Calculated properties

* Mo₃Si₅C₈ (P3m1, no. 156): r2SCAN formation enthalpy 0.09 eV/atom
* C18H10O2 (P21/c): HSE06+D3(BJ) formation enthalpy -0.08 eV/atom
* Pb₃Cd₂Se₂Te₃ (R3m, no. 160): rSCAN (remark: doubtful: it includes the strain energy of another functional's geometry) formation enthalpy -0.52 eV/atom
* Pr₂HfN₂S₂ (I4/mmm, no. 139): r2SCAN (remark: doubtful: it includes the strain energy of another functional's geometry) formation enthalpy -2.18 eV/atom
* La₂Mn₂Al₂C (C2/m, no. 12), spins ferromagnetic: BEEF-vdW (remark: doubtful: it includes the strain energy of another functional's geometry) formation enthalpy -0.22 eV/atom
* SrSnS₃ (Pm3̄m, no. 221): MACE-MPA-0 (machine-learned potential) formation enthalpy -0.81 eV/atom
* TaCo3 (Pmmn): r2SCAN formation enthalpy -0.08 eV/atom
* Mo₂NiCuAl₆ (Amm2, no. 38): PET-OMat-S (machine-learned potential) formation enthalpy -0.17 eV/atom
* MnAu₅ (Cmmm, no. 65): LDA (remark: doubtful: it includes the strain energy of another functional's geometry) formation enthalpy 0.09 eV/atom
* Li3AgAl4O8 (R-3m): r²SCAN+D4 formation enthalpy -2.60 eV/atom
* In₃B₃N₄P₂ (P3m1, no. 156): r²SCAN+rVV10 formation enthalpy 0.02 eV/atom
* Sc₃HfCd₄ (P4/mmm, no. 123): optPBE-vdW formation enthalpy -0.20 eV/atom